Computed values

crystal & case & method & remark & result \\
\hline
extra O atom at an interstitial site near the amorphous ZrO$_{2}$/amorphous Al$_{2}$O$_{3}$ interface & 2.7 Å into amorphous Al$_{2}$O$_{3}$ from interface 1, bonded to 1 Al + 1 O at charge +2 and to 2 Al + 1 Zr at charge -2 & hybrid DFT (HSE06) & one site in one model; not converged with the cell's size; its depth differs with its charge; this method missed its lab check & effective correlation energy U (charge 0) 0.47 eV; effective correlation energy U (charge -1) 0.07 eV \\
interface-adjacent O vacancy for o-HfO$_{2}$(100) on a-SiO$_{2}$ & site in the amorphous SiO$_{2}$ film, 4.6 Å off interface 2, CN = 2 (Si) & DFT (r2SCAN) & one site in one model; not converged with the cell's size; the same calculation in HSE06 missed its lab check & effective correlation energy U (charge +1) -2.66 eV \\
interstitial H near the interface of amorphous SiO2 on β-Ga2O3(010) & 1.6 Å into the amorphous SiO2 from interface 2, bonded to 1 O at charge +1, bonded to 1 Ga at charge -1 & TASK & one site in one model; the H stays a proton, with its electrons on the stack's own atoms; its depth differs with its charge; the same calculation in HSE06 missed its lab check & effective correlation energy U (charge 0) -1.12 eV \\
Zn_Hf near the a-HfO$_{2}$/a-InGaZnO$_{4}$ interface & site in the amorphous HfO$_{2}$ film, 2.6 Å off interface 2, CN = 6 (O) & TASK & one site in one model; includes a wider rearrangement of the stack; involves a charge at which the stack's own anions bond to each other; not converged with the cell's size; the same calculation in HSE06 missed its lab check & effective correlation energy U (charge +1) 1.82 eV; effective correlation energy U (charge 0) -0.23 eV \\
HfO$_{2}$/GaN(0001) interface with a nearby nitrogen vacancy & GaN (000-1) N-face against HfO$_{2}$, interface 2, 6.2 Å into GaN, site bonded to 4 Ga & DFT (r2SCAN) & one site in one model; the same calculation in HSE06 missed its lab check & effective correlation energy U (charge +2) -0.07 eV; effective correlation energy U (charge +1) 2.43 eV; effective correlation energy U (charge 0) 0.09 eV \\
Hf on Si's site near the interface of SiO2 on the polar faces of 4H-SiC & 2.5 Å into the amorphous SiO2 from interface 2, the C face, (000-1), of 4H-SiC against SiO2, at a site bonded to 1 C + 3 O & DFT (r2SCAN) & one site in one model; includes a wider rearrangement of the stack; its rebonding leaves an atom further out short of a bond; the same calculation in HSE06 missed its lab check & effective correlation energy U (charge 0) -0.61 eV; effective correlation energy U (charge -1) 1.44 eV \\
V_Ga near the HfO$_{2}$/(110)-oriented GaAs interface & distance 7.1 Å into GaAs from interface 2, (110) lower face of GaAs meeting HfO$_{2}$, site coordinated by 4 As & HISS & one site in one model; the same calculation in HSE06 missed its lab check & effective correlation energy U (charge -2) 0.31 eV \\
interstitial O atom in the vicinity of the SiO$_{2}$/Si$_{3}$N$_{4}$ interface & distance to interface 2 = 1.5 Å, in a-Si$_{3}$N$_{4}$, CN(Si) = 3 at q = +2, CN(Si) = 2 at q = -2 & DFT (r2SCAN) & one site in one model; the defect moves or rebonds away from this site; its depth differs with its charge; the same calculation in HSE06 missed its lab check & effective correlation energy U (charge -1) -0.09 eV \\
Si$_{3}$N$_{4}$/GaN(1-100) interface with a nearby nitrogen vacancy & d$_{int}$ = 0.5 Å in GaN (interface #2), 1NN shell: 3 Ga, 1 Si & hybrid DFT (HSE06) & one site in one model; this method missed its lab check & effective correlation energy U (charge 0) 0.03 eV; effective correlation energy U (charge -1) 1.77 eV; effective correlation energy U (charge -2) -0.15 eV \\
extra O atom at an interstitial site near the amorphous HfO$_{2}$/amorphous In$_{2}$O$_{3}$ interface & layer: amorphous HfO$_{2}$, distance from interface 2: 3.4 Å, bonded atoms: 3 Hf + 1 O (charge 0), 3 Hf (charge -2) & DFT (r2SCAN) & one site in one model; its depth differs with its charge; the same calculation in HSE06 missed its lab check & effective correlation energy U (charge -1) -0.41 eV \\
oxygen vacancy (V_O) close to the interface between amorphous HfO$_{2}$ and amorphous Al$_{2}$O$_{3}$ & 0.1 Å from interface 1 in a-Al$_{2}$O$_{3}$, coordinated by 1 Al and 2 Hf & HISS & one site in one model; a nearby site is lower; a lower state of another sort isn't counted; the same calculation in HSE06 missed its lab check & effective correlation energy U (charge 0) 0.88 eV \\
an O vacancy near the interface of GeO2 on Ge(111) & 3.6 Å into the amorphous GeO2 from interface 1, at a site bonded to 2 Ge & DFT (r2SCAN) & one site in one model; the same calculation in HSE06 missed its lab check & effective correlation energy U (charge -1) -0.31 eV \\
extra O atom at an interstitial site near the amorphous Al$_{2}$O$_{3}$/amorphous InGa$_{3}$Zn$_{2}$O$_{8}$ interface & on the a-InGa$_{3}$Zn$_{2}$O$_{8}$ side, 0.2 Å from interface 1, bonds: 1 O at charge +2, 2 Ga and 2 Zn at charge -2 & DFT (r2SCAN) & one site in one model; the defect moves or rebonds away from this site; its depth differs with its charge; the same calculation in HSE06 missed its lab check & effective correlation energy U (charge -1) 0.07 eV \\
near-interface O_i at the GaN(0001)/Al$_{2}$O$_{3}$ interface & 2.9 Å from interface 2 into the amorphous Al$_{2}$O$_{3}$, N-polar (000-1) GaN/Al$_{2}$O$_{3}$, 2 Al + 1 O neighbours in charge state 0, 4 Al in charge state -2 & DFT (r2SCAN) & one site in one model; its depth differs with its charge; the same calculation in HSE06 missed its lab check & effective correlation energy U (charge -1) -0.12 eV \\
O_i in a-In-Ga-Zn-O (In:Ga:Zn = 3:1:1) & at the position where it settles into a peroxide moiety at charge 0, one O threefold coordinated by In at 2.26, 2.29 and 2.31 Å, the other twofold at 2.27 and 2.28 Å & DD-PBE0 & a learned potential made the glass; not checked against measurements, and a related check on crystals missed; a single hole may be bound too weakly; one site in one model; includes a lasting rearrangement of the glass & effective correlation energy U -0.49 eV \\
O vacancy near the SiO$_{2}$/Si(001) interface (model 3) & site in the amorphous SiO$_{2}$ film, 0.4 Å off interface 1, CN = 2 (Si) & TASK & one site in one model; the same calculation in HSE06 missed its lab check & effective correlation energy U (charge +1) -3.11 eV \\